Simulation summary

ωB97M-V//r2SCAN+rVV10 predicts that the etch reaction BaF2(s) + CH4(g) → BaF(CH3)(g) + HF(g) of bulk solid BaF2 [Fm-3m] (remark: only r2SCAN+rVV10 has a lab check's verdict) has an overall reaction energy per atom removed of 7.01 eV.

r2SCAN gives an O atom (bonded to 1 Ga and 2 Zn; 3.13 Å from the defect) at an O vacancy (charge 0; the missing O was bonded to 1 In, 1 Ga and 1 Zn; nearest metals In at 1.4 Å, Ga at 1.4 Å, Zn at 2.6 Å, Zn at 3.4 Å and Zn at 3.5 Å) in low-density non-crystalline InGaZnO4 (mass density 5.24 g/cm³) (remark: not checked against measurements; a learned potential made the glass; with the core hole its sign may differ) an initial-state O 1s binding-energy shift (relative to its element's mean in the defect-free film) of -0.08 eV and an initial-state O 1s binding-energy shift (relative to the same atom without the defect) of 0.30 eV.